Computed values

V_OH defect (one H inside an O vacancy) in amorphous InGaZnO4 (q = +1, H–Zn = 1.57 and 1.82 Å, nearest O at 2.77 Å from H) was studied in r²SCAN (remark: a learned potential made the glass; this method's wavenumbers just missed their lab check), where its highest harmonic wavenumber of H equals 1717 cm-1 and its Bader charge of H equals -0.36 e.